[r²SCAN] Cs2CuF8 [C2/m]: occupation n_5p per Cs atom = 6.0, DOS-weighted average of E − E_VBM over occupied Cs 5p states = -4.99 eV, occupation n_3d per Cu atom = 8.6, DOS-weighted average of E − E_VBM over occupied Cu 3d states = -4.25 eV, occupation n_2p per F atom = 5.4, DOS-weighted average of E − E_VBM over occupied F 2p states = -2.57 eV
[r²SCAN] YbBi2O4I [P4/mmm]: occupation n_6p per Bi atom = 1.5, DOS-weighted average of E − E_VBM over occupied Bi 6p states = -3.80 eV, occupation n_2p per O atom = 5.0, DOS-weighted average of E − E_VBM over occupied O 2p states = -2.87 eV, occupation n_5p per I atom = 5.4, DOS-weighted average of E − E_VBM over occupied I 5p states = -1.56 eV